Al₂As₂InP (I4̄m2), under 0.5 GPa pressure; GW (G0W0 from PBEsol); computed E_g (direct): 1.926 eV
CaI2 (Pnnm); GW (G0W0 from LDA); computed E_g (direct): 5.540 eV
LaO₃Sc (P3̄m1); GGA-PBE; static k value: 35 [experimental value: LaO3Sc (Pnma): static permittivity = 30 (298 K)]
Al2TeSe (P3m1); DFT-LDA; cell volume per atom: 27 Å^3/atom
HfTiGe2 (Amm2), +2% biaxial strain in the (001) plane; GGA-PBEsol; cell volume per atom: 17 Å^3/atom
Sn2Ge2SeTe3 (Pm), -1.5% uniaxial strain along [100]; HSE06@PBE; computed E_g (direct): 0.688 eV
AlGaP₂ (P4̄m2), under 3 GPa pressure; GFN1-xTB (tight binding); cell volume per atom: 21 Å^3/atom
Ge₂LaPd₂ (I4/mmm); GGA-PBEsol; density of states within about 0.2 eV of the Fermi energy: 0.550 states/eV per atom
B₂NP (P3m1), +3% [0001] uniaxial strain; GGA-PBEsol; lattice parameter along the a axis: 2.866 angstrom; cell length c: 4.998 angstrom; calculated density: 3.111 g/cm³; mean distance to the closest neighbouring atom: 1.707 angstrom; minimum first-shell coordination distance d_min of P: 1.852 angstrom; largest P–ligand distance in the first coordination shell: 2.040 angstrom
BiF₆Tl₃ (Fm3̄m); SevenNet-l3i5 (machine-learned potential); cell volume per atom: 23 Å^3/atom
InAlPSb (Pmm2); GGA-PBEsol; lowest Γ-point phonon frequency excluding acoustic modes (imaginary reported as negative): 62.74 cm^-1
LaNaO₆Ti₂ (P4/mmm); MACE-MPA-0 (machine-learned potential); elastic constant C44: 86.45 GPa